Calculated properties

baddeleyite-type HfO2, Sn–H complex (Sn_Hf–H_i), N↑ − N↓ equivalent to 0 μB at q = -1 and 1 μB at q = -2, higher-lying local minimum at q = -2 by HISS (remark: one charge is never the lowest (negative U); the pair isn't bound at some charges; such values missed their lab check) -> Franck-Condon photoionization energy for electron release from charge -2 2.12 eV
shorted metal-ferroelectric-metal structure of Pca2_1 Hf0.5Zr0.5O2(001) with Mo(110) as top and bottom electrodes, 8 cation planes thick, ordered alloy, bcc Mo strained to fit the film, single domain, polarization counted from cubic fluorite, with In in place of all the outermost cations and 1/2 O removed for each outermost cation at its top interface, polarized away from the top interface by PBEsol with a finer k-mesh on r²SCAN+rVV10 geometries (remark: the same calculation in HSE06 missed its lab check; an interface reacted) -> Schottky barrier for electrons ΦBn (P away from the contact) 2.93 eV, electron barrier height for polarization directed toward the interface 1.17 eV, Schottky barrier for holes ΦBp (P away from the contact) 0.99 eV, p-type SBH (polarization into the interface) 2.75 eV
hexagonal WS2 in #194, 2H polytype, [10-10] uniaxial tension, all other stress components zero by r²SCAN+rVV10 -> strain energy at 1% tensile strain 1.3 meV/atom, strain energy at 2.5% tensile strain 8.1 meV/atom, strain energy at 5% tensile strain 30.7 meV/atom, strain energy at 7.5% tensile strain 65.6 meV/atom, strain energy at 10% tensile strain 110.7 meV/atom, strain energy at 12.5% tensile strain 164.2 meV/atom
gaseous PbF4, name: lead tetrafluoride by binary-encounter-Bethe (BEB) theory on G0W0 levels//ωB97X-D3(BJ) (remark: not checked against measurements; too low, as an outer core shell is left out) -> total electron-impact ionization cross section Q_ion(500 eV) 4.65 Å², total electron-impact ionization cross section Q_ion(1000 eV) 2.95 Å²
interstitial hydrogen in the subsurface region of stepped Rh(211), H coverage 15.5 atoms/nm² (11 per cell), most weakly bound atom at its most stable site 2.15–4.3 Å below the surface, the rest staying adsorbed by RPBE on rescaled rev-vdW-DF2 geometries (remark: the same calculation in rev-vdW-DF2 missed its lab check on pure metals) -> relative energy (on-surface hydrogen taken as zero) 0.58 eV
the gas-phase protolysis NiClI + HI → NiI2 + HCl by ωB97M-V//ωB97X-D3(BJ) (remark: this method missed its lab check on transition metals' reaction enthalpies) -> 298 K reaction enthalpy -16.7 kJ mol⁻¹, ΔG_rxn (100 °C, 1 bar) -13.8 kJ mol⁻¹, ΔG_rxn (200 °C, 1 bar) -12.9 kJ mol⁻¹, ΔG_rxn (300 °C, 1 bar) -12.0 kJ mol⁻¹, ΔG_rxn (400 °C, 1 bar) -11.1 kJ mol⁻¹
Li/P co-substituted wurtzite GaN with cation-site fractions of 8.33% Li and 8.33% P, stress-free, single Ga40Li4P4N48 special quasirandom structure, collective polarization reversal through the hexagonal-BN-like intermediate by r²SCAN+rVV10 -> transition-state volume per cation 21.54 Å³, c/a at the transition state 1.401, calculated energy band gap (at the transition state) 1.46 eV
hydrogenated amorphous SiCN with 21 atomic percent hydrogen (simulated as Si46N32C26H28), reaction Si-C + H2 → Si-H + H-C of one molecule with one Si-C bond, a single 2.09 Å bond, picked for its low TS energy, between the attacked Si (bound to 2 N, 2 C) and the leaving C (bound to 1 H, 3 Si, angles to the bond 101°, 111°, 129°) by r²SCAN+rVV10 (remark: not checked against measurements; the glass is a bond-switching model; this glass's gap and easiest reactions may be those of defects) -> pre-reactive complex energy relative to the separated reactants (free molecule and empty glass) 0.78 eV
hexagonal TiSi2 in #180, cleavage on the (0001) plane, C40-type structure, split across a 2.19 Å interlayer gap, exposing titanium and silicon on each face by r²SCAN+rVV10 on r²SCAN geometries (remark: not checked against measurements) -> Griffith work of fracture after relaxation in a 1×1 in-plane cell (both fracture surfaces together) 4.21 J m-2, rigid W_sep (both faces together, unrelaxed) 4.28 J m-2, ideal cleavage strength (rigid separation, estimated at the opening where the r2SCAN stress peaks) 32.8 GPa
N dangling bond plus added H (two Si back-bonds) near the Si3N4/Al0.25Ga0.75N polar-face interfaces, Al0.25Ga0.75N(000-1)/a-Si3N4, N face, interface 2, distance 1.8 Å into a-Si3N4 by DFT-r2SCAN (remark: one site in one model; this method missed its lab check) -> N–H bond length in charge state 0 1.027 angstrom, harmonic ν(N-H) at charge state 0 3340 cm-1, anharmonically corrected N-H stretching frequency, q = 0 3178 cm-1, harmonic N-D stretch wavenumber at charge state 0 2441 cm-1, N-D local vibrational mode (LVM) frequency with anharmonic correction, charge state 0 2354 cm-1
4H-SiC, B–P complex (B_Si–P_Si), 4H polytype, charge 0, Cs symmetry, local vibrational mode: the 3rd highest of 3 found about its light atoms, in a phonon gap by HSE06 at r²SCAN's lattice (remark: its lab check passed, but had no case like this; the defect has a further local mode, which wasn't calculated) -> harmonic frequency ω 702 cm-1
amorphous 3:2:1 indium-gallium-zinc oxide, In atom (bonded to 6 O; to 5 O without the defect; 3.76 Å from the defect) at interstitial H (charge -1; as a hydroxyl; nearest metals Ga at 2.4 Å, In at 2.8 Å, Zn at 2.9 Å, Zn at 3.0 Å and Ga at 3.6 Å) by LAK on r²SCAN geometries (remark: such values missed their lab check, which had only other elements; a learned potential made the glass; it may ionize in a larger cell; metals trap two of the electrons, and in HSE06 such forms are almost never as stable as charge +1; includes a lasting rearrangement of the glass) -> ¹¹⁵In quadrupolar coupling constant C_Q -174 MHz
diffusion of the interstitial C along the coincidence interface of Al-terminated θ-CuAl2(001) with two sheets of graphene, 3 surface cells on 20 of graphene, rotated 15°, with graphene strained by 3.5% and -0.4% by r²SCAN+rVV10 (remark: the same calculation in r2SCAN missed its lab check; an idealized interface) -> E_seg relative to the same defect in bulk CuAl2 (negative = bound) 0.07 eV
CO adsorbed on O-precovered Ir(211) with 9.1 O atoms per nm², A = 1.09 nm² by r²SCAN+rVV10//rev-vdW-DF2 (remark: the same calculation in rev-vdW-DF2 missed its lab check on clean surfaces; the layer has a lower arrangement that the search missed; the search may have missed a lower arrangement of the layer) -> adsorption energy, with more negative values meaning stronger binding -2.19 eV, adsorption energy relative to that on the clean surface (positive = destabilized) 0.53 eV
a-Si:H with C_H = 10 at.% (simulation cell: H12Si108), reaction Si-H + CH3OH → Si-OCH3 + H2 of one molecule with one Si-H bond, a single Si–H bond, 1.49 Å, chosen for a low product, whose attacked Si has 1 H and 3 Si nearest neighbours and whose leaving H has 1 Si by rev-vdW-DF2 on r²SCAN+rVV10 geometries (remark: barely checked against measurements; a learned potential made the glass; probably about 0.2 eV too low, to judge by coupled cluster on molecules) -> activation barrier ΔE‡ referenced to the molecule's most stable precursor state at the bond 1.26 eV
the reaction SiIOC(CH3)(CHC(CH3)(O))* → SiOC(CH3)(CHC(CH3)(O))* + I* on Co/Si-terminated CoSi2(110) by optB88-vdW//rev-vdW-DF2 (remark: not checked against measurements) -> reaction energy with each species adsorbed separately 0.22 eV